## CsRbAu2 (P4/mmm, No. 123)
GGA-PBE results
volume: 39.2 Å³/atom